First-principles data

HfRuPdGa (100) (I-4m2), 8.4 Å film; HSEsol; vacuum work function: 4.2 eV
Ag3O (P-31m); DFT-r2SCAN; DOS within ~0.4 eV of EF: 0.169 states/eV per atom
Sn3Ge7Si2 (Cm), substitutional As on the Ge site (site 3 of 7), 1 in 21; optB88-vdW (remark: doubtful: it includes the strain energy of another functional's geometry); ΔE_sub: 0.3 eV
AuBi2Te (R-3m); DFT-r2SCAN; atomic volume: 29 Å³ per atom
SrWO4 (C2/c), Ta substituting for Sr, 1 in 4; DFT-PBEsol; calculated maximum gap around the Fermi energy: 2.485 eV; calculated energy separation between the highest filled and lowest empty states: 0.000 eV
Hg4Zn2Se3Te3 (Pm), substitutional As on the Te site (next to 4 Hg), 1 in 6; DFT-PBEsol (remark: doubtful); net μ_spin per cell: 0.410 μB; maximum spin magnetic moment on a single atom: 0.072 μB
Sr2B2S5 (P1), neutral interstitial S, 36-atom cell; DFT-PBEsol; calculated maximum gap around the Fermi energy: 2.436 eV; calculated energy separation between the highest filled and lowest empty states: 2.436 eV
Mg3Zn3S5Se (010) (Cm), 5.9 Å film; DFT (LDA); ionisation energy: 6.0 eV
Bi2SO6 (001) (C2/c), 7.8 Å film; DFT-r2SCAN; calculated band-gap energy: 3.8 eV
Si7C (I-42m), neutral interstitial C, 32-atom cell, Si-rich; PET-OMAD-S (machine-learned potential); formation energy E_f: 2.0 eV
Ca4Ag2AuBi (R-3m); vdW-DF-cx (remark: doubtful: the cell and its end members may not have kept one structure); alloy formation enthalpy from the R-3m parent compounds Ca4Ag3Bi and Ca4Au3Bi: -4.694 meV per atom
Y2CuSe (100) (Cmcm), 3.9 Å film; PET-OMAD-S (machine-learned potential); surface formation energy: 1.2 J m⁻²
SnPt2S2Se4 (C2/m); PET-MAD-S 1.6 (machine-learned potential) (remark: doubtful: it includes the strain energy of another functional's geometry); E_form: -0.5 eV atom⁻¹
ZrSi2-type HfGe2; WC (remark: doubtful: it includes the strain energy of another functional's geometry); E_form: -0.6 eV atom⁻¹
Zr2NiCu (P21/m), (010) surface, 6.2 Å film; r2SCAN+rVV10; vacuum work function: 3.9 eV
La3P2S (11-20) (P-3m1), 6.3 Å film; DFT-r2SCAN; mean nearest-neighbour distance: 2.911 Å; slab thickness d between the centres of the outermost atoms: 4.198 Å; shortest interatomic distance d_min: 2.885 Å
Ag3Cu4 (R3), Li substituting for Cu (site 1 of 2), 12.5% Li; DFT-HSE06 (remark: doubtful: the k-mesh, or the interpolation on it, may be too coarse); DOS within ~0.4 eV of EF: 0.244 states/eV per atom
Sc4GaAlN2 (11-20) (P-6m2), 4.8 Å film; HISS; vacuum work function: 3.1 eV
InSbSe (Pm), two-dimensional structure, 2 layers; HSE06+D3; mean nearest-neighbour distance: 2.694 Å; thickness between the outermost atoms: 11.62 Å; mean interlayer spacing ⟨d⟩: 7.384 Å
ZnBi2O6 (11-20) (P-31m), 8.2 Å film; vdW-DF2; EA: 7.3 eV
LaZnSbS (R-3m), substitutional Sc on the La site, 1 in 8; r2SCAN+SOC (remark: doubtful: it includes the strain energy of another functional's geometry); ΔE_sub: 1.3 eV
Rh3Pd (I4/mmm), (100) surface, 3.8 Å film; DFT-PBEsol; vacuum work function: 5.3 eV
MgNbCo2 (Fm-3m); r2SCAN+rVV10; E_form: 0.0 eV atom⁻¹
Ba2PdSe (R-3m), neutral missing Pd atom, 28-atom cell, from the pure elements; SevenNet-l3i5 (machine-learned potential); formation energy E_f: 0.2 eV